First-principles data

crystal & space group & system & method & result \\
\hline
NaGeSb & P63mc & (10-10) surface, 10.4 Å film & PBEsol & average nearest-neighbor distance ⟨d$_{NN}$⟩ 2.812 Å; film thickness (nucleus to nucleus) 9.325 Å; minimum interatomic distance 2.662 Å \\
RbK2I3 & Immm & (010) facet, t_film = 10.7 Å & HSE06 & average nearest-neighbor distance ⟨d$_{NN}$⟩ 3.576 Å; film thickness (nucleus to nucleus) 7.385 Å; minimum interatomic distance 3.525 Å \\
Ti$_2$Pd$_2$InBi & I-42d & (110) slab, 6.6 Å film & r2SCAN & average nearest-neighbor distance ⟨d$_{NN}$⟩ 2.631 Å; film thickness (nucleus to nucleus) 4.963 Å; minimum interatomic distance 2.529 Å \\
TiPtCuAl & F-43m & (110) slab, 10.8 Å film & r2SCAN & average nearest-neighbor distance ⟨d$_{NN}$⟩ 2.581 Å; film thickness (nucleus to nucleus) 8.723 Å; minimum interatomic distance 2.504 Å \\
MgLaSn & I4/mmm & (100) slab, 9.1 Å film & r2SCAN & average nearest-neighbor distance ⟨d$_{NN}$⟩ 3.128 Å; film thickness (nucleus to nucleus) 6.969 Å; minimum interatomic distance 3.041 Å \\
VHf$_2$NbC$_4$ & C2/m & (010) slab, 4.7 Å film & PBEsol & average nearest-neighbor distance ⟨d$_{NN}$⟩ 2.109 Å; film thickness (nucleus to nucleus) 3.168 Å; minimum interatomic distance 1.992 Å \\
V2GaC & P63/mmc & (11-20) surface, 7.3 Å film & r2SCAN & average nearest-neighbor distance ⟨d$_{NN}$⟩ 2.123 Å; film thickness (nucleus to nucleus) 5.975 Å; minimum interatomic distance 1.908 Å \\
Zr$_4$Zn$_3$Al & P4/mmm & (110) slab, 8.6 Å film & r2SCAN & average nearest-neighbor distance ⟨d$_{NN}$⟩ 2.853 Å; film thickness (nucleus to nucleus) 6.683 Å; minimum interatomic distance 2.805 Å \\
Fe & Fm-3m & (001) surface, 10.2 Å film & PBEsol & average nearest-neighbor distance ⟨d$_{NN}$⟩ 2.399 Å; film thickness (nucleus to nucleus) 9.122 Å; minimum interatomic distance 2.353 Å \\
PtTe$_5$ & Cmmm & (100) slab, 4.1 Å film & r2SCAN & average nearest-neighbor distance ⟨d$_{NN}$⟩ 2.716 Å; film thickness (nucleus to nucleus) 1.873 Å; minimum interatomic distance 2.540 Å \\
titanium trisulphide (TiS$_3$) & Cmcm & nanosheet, 1 layer & HSE06+D3 & average nearest-neighbor distance ⟨d$_{NN}$⟩ 2.227 Å; thickness t measured between outermost atomic centres 5.633 Å; unit cell dimension a 3.379 Å; b 4.962 Å \\
Pb$_2$CdSSe$_2$ & Imm2 & (100) slab, 10.3 Å film & r2SCAN & average nearest-neighbor distance ⟨d$_{NN}$⟩ 2.787 Å; film thickness (nucleus to nucleus) 8.527 Å; minimum interatomic distance 2.587 Å \\
CuAlF$_6$ & R-3 & (11-20) slab, 4.8 Å film & r2SCAN & average nearest-neighbor distance ⟨d$_{NN}$⟩ 1.733 Å; film thickness (nucleus to nucleus) 5.381 Å; minimum interatomic distance 1.657 Å \\
CsAlTe$_2$ & I4/mcm & (100) slab, 13.4 Å film & HSE06 & average nearest-neighbor distance ⟨d$_{NN}$⟩ 2.884 Å; film thickness (nucleus to nucleus) 11.97 Å; minimum interatomic distance 2.642 Å \\
TaRh$_2$ & I4$_1$/amd & (101) slab, 7.6 Å film & r2SCAN & average nearest-neighbor distance ⟨d$_{NN}$⟩ 2.571 Å; film thickness (nucleus to nucleus) 6.559 Å; minimum interatomic distance 2.464 Å \\
Cd3O2Cl2 & P21/c & (001) surface, 6.0 Å film & r2SCAN & average nearest-neighbor distance ⟨d$_{NN}$⟩ 2.232 Å; film thickness (nucleus to nucleus) 5.657 Å; minimum interatomic distance 2.056 Å \\